B2 FeRh (Pm-3m)
functional: MS2
density of states within about 0.4 eV of the Fermi level: 0.745 states/eV per atom
spin polarisation near the Fermi level: -69.44 %
largest spin moment on one atom: 3.234 μB
experimental value: ordered moment = 3.3 μB (CsCl type, for Fe, antiferromagnetic state, low temperature, near-equiatomic)

Ti2Co3Al3 (P-4m2)
functional: DFT (PBEsol)
density of states within about 0.4 eV of the Fermi level: 1.008 states/eV per atom

Ta3HfTi4Si8 (Pmm2)
functional: r2SCAN meta-GGA
density of states within about 0.4 eV of the Fermi level: 0.549 states/eV per atom

C₅Nb₂Ta₃ (R3̄m), Hf-on-Ta substitution (site 1 of 2), dopant: Hf, 11.1%
functional: DFT (PBE)
density of states within about 0.4 eV of the Fermi level: 0.329 states/eV per atom

GeMn₄Ru₂Si (P4̄m2)
functional: vdW-DF
remark: doubtful
density of states within about 0.4 eV of the Fermi level: 0.490 states/eV per atom
largest spin moment on one atom: 2.620 μB

NbTa (Pm3̄m)
functional: r2SCAN meta-GGA
density of states within about 0.4 eV of the Fermi level: 1.306 states/eV per atom
shear modulus (Hill average): 49.27 GPa
Young's modulus (Hill average): 136.0 GPa
energy of mixing from Nb and Ta in the Im-3m structure: 5.972 meV/atom

Al₅CuMoW (P4/mmm), neutral Cu-site vacancy, 32 atoms/cell
functional: DFT (PBE)
density of states within about 0.4 eV of the Fermi level: 0.201 states/eV per atom

MoNbS₄ (Cm)
functional: PBE+D3(BJ)
remark: doubtful
density of states within about 0.4 eV of the Fermi level: 0.438 states/eV per atom

Hf₄IrSi₈Ti₂Zr (Pm), Na-on-Hf substitution (site 3 of 4), dopant: Na, 25%
functional: DFT-LDA
density of states within about 0.4 eV of the Fermi level: 0.408 states/eV per atom

CdGeN2 (P3m1), Al substituting for Ge, under +1% of biaxial strain in the (0001) plane (on the ordered crystal's own axes), 11.1% Al
functional: AM05
remark: doubtful
density of states within about 0.4 eV of the Fermi level: 0.176 states/eV per atom

GeNi₂Pd₃Si₂V (Pm)
functional: DFT (PBEsol)
density of states within about 0.4 eV of the Fermi level: 0.671 states/eV per atom
spin polarisation near the Fermi level: -1.48 %
largest spin moment on one atom: 0.997 μB

Ni4GeSi3 (Pm), As substituting for Ge, 1 in 4
functional: DFT-LDA
density of states within about 0.4 eV of the Fermi level: 0.287 states/eV per atom

HfSe₂Te₂Zr (P3m1), neutral Hf-site vacancy, 24 atoms/cell
functional: PBE+D3(BJ)
remark: doubtful: the cell, or its vacuum, may be too small for this result
density of states within about 0.4 eV of the Fermi level: 0.344 states/eV per atom

CNNb₂ (P3̄m1)
functional: revPBE
density of states within about 0.4 eV of the Fermi level: 0.403 states/eV per atom

Au₄In₇Sb (Amm2)
functional: LAK
density of states within about 0.4 eV of the Fermi level: 0.317 states/eV per atom

Fe6Co3PdNi2 (Cmmm), Ru substituting for Fe (next to 4 Co, 4 Fe and 4 Ni), 16.7% Ru
functional: DFT (PBEsol)
density of states within about 0.4 eV of the Fermi level: 1.129 states/eV per atom
spin polarisation near the Fermi level: -6.28 %
net spin moment of the cell: 17.28 μB
largest spin moment on one atom: 2.602 μB

Hf₂NbO₈Ti (C2/m), F-on-O substitution (next to 2 Hf and 1 Nb), dopant: F, 3.12%
functional: DFT-LDA
remark: doubtful
density of states within about 0.4 eV of the Fermi level: 0.401 states/eV per atom

C15 HfFe2 (Fd-3m), neutral O interstitial, 24-atom cell
functional: DFT (PBE)
density of states within about 0.4 eV of the Fermi level: 0.830 states/eV per atom
spin polarisation near the Fermi level: -14.74 %
net spin moment of the cell: 25.39 μB
largest spin moment on one atom: 1.956 μB

Bi₂O₂Te (I4/mmm), neutral Te on the Bi site, 25 atoms/cell
functional: DFT-LDA
density of states within about 0.4 eV of the Fermi level: 0.117 states/eV per atom

N₅Ta₂W₃ (P6̄m2)
functional: DFT (PBEsol)
density of states within about 0.4 eV of the Fermi level: 0.371 states/eV per atom

Ge₄Ni₂PdPt (Pm)
functional: BLYP
density of states within about 0.4 eV of the Fermi level: 0.381 states/eV per atom

Br₃Cl₃Ru₂ (Amm2), Pt-on-Ru substitution, 1 of 8 replaced
functional: rVV10
remark: doubtful
density of states within about 0.4 eV of the Fermi level: 0.584 states/eV per atom

C₂MoSi (R3m)
functional: DFT (PBEsol)
remark: doubtful: the average over energy may be far from the value at the Fermi level itself, and can even change the other way
density of states within about 0.4 eV of the Fermi level: 0.486 states/eV per atom

Pt₃S₂Se₄ (P3̄m1), neutral H in an interstitial position, 36 atoms/cell
functional: PBE+D3(BJ)
density of states within about 0.4 eV of the Fermi level: 0.246 states/eV per atom